Ba3SrCu2Se4 (barium strontium copper selenide) (P-1, triclinic) by DFT (r2SCAN) -> calculated band gap 0.00 eV
CaNdCo2 (R3m), double counting: fixed, kelvin: 600 by PBEsol+DMFT at 600 K with a fixed double counting (remark: 4f levels left out) -> magnetic-ion contribution to the states at the poorer edge of the DMFT gap (0 if there is no gap or a wide band sets it) 0.00 %
GaSiSb (Pm, monoclinic) by r2SCAN+rVV10 -> ΔE_f -0.10 eV per atom
TlBaF5 (thallium barium fluoride) (Pmn2_1, orthorhombic) by G₀W₀@r2SCAN -> calculated minimum direct gap minus fundamental gap from G0W0, excluding exciton binding 0.00 eV
CrV2O6 (P42/mnm) by r2SCAN+U -> bulk modulus B_0 219 GPa
Ti2GaSi (titanium gallium silicide) (P2_1/c, monoclinic) by DFT (r2SCAN) -> ΔE_f -0.68 eV per atom
Ti-Ni-Bi compound Ti2Ni3Bi3 (Fdd2, orthorhombic) by r2SCAN+rVV10 -> total magnetic moment per atom 0.00 μB per atom
ZnAl2Si2 (zinc aluminum silicide) (Cmcm, orthorhombic) by DFT (r2SCAN) -> ΔE_f 0.03 eV per atom
SnMo3SiN5 (P1, triclinic) by r2SCAN+rVV10 -> cell volume per atom 13.0 A^3/atom
TaPt2B (tantalum platinum boride) (P6_222, hexagonal) by DFT (r2SCAN) -> ΔE_f -0.28 eV per atom
Co-Ni compound CoNi (P-6m2, hexagonal) by DFT-PBEsol -> cell volume per atom 10.4 A^3/atom
HgGeTe (P3m1, trigonal) by r2SCAN+rVV10 -> theoretical density 8.19 g/cm3, energy relative to competing phases 133 meV/atom, cohesion energy 2.40 eV per atom, total DOS at the Fermi energy 0.21 per eV per atom